α-Ga<sub>2</sub>O<sub>3</sub> (R-3c, no. 167), interstitial Cr
functional: r2SCAN
remark: a lower state may be missing
Cr local moment for q = +4 (PAW sphere): 1.86 μB
Cr local moment for q = +3 (PAW sphere): 2.57 μB
Cr local moment for q = +2 (PAW sphere): 1.84 μB

AlSb (F-43m), Cr on Al's site
functional: r²SCAN+rVV10
Cr local moment for q = -1 (PAW sphere): 3.40 μB
Cr local moment for q = -2 (PAW sphere): 3.58 μB